With harmonic transition-state theory on optB88-vdW//rev-vdW-DF2, we obtain for the reaction Ru(C2H5)Cp(CO)2* → Ru(C2H5)(CO)2* + (Cp)* on Ru(10-15) precovered with 8.9 CO per nm² (1.69 nm² cell) (remark: the same calculation in rev-vdW-DF2 missed its lab check on clean surfaces' barriers; the barrier may be far too high, as the path may not begin at the reactant's lowest pose; any barrier to entering the layer is left out; DFT didn't follow the whole path; may be too fast, as any rise to the separated fragments isn't counted) a log10 γ (reaction probability per gas-phase collision with the surface, no blocking by the layer, 300 °C) of -1.7.